Crystal & Space group & Theory & Cell volume per atom [Å3/atom] \\
\hline
HgPbSe$_2$ & P$\bar{4}$m2 & r2SCAN & 34.5 \\
Cs2Ni2CoS4 & Fmmm & PBEsol & 23.5 \\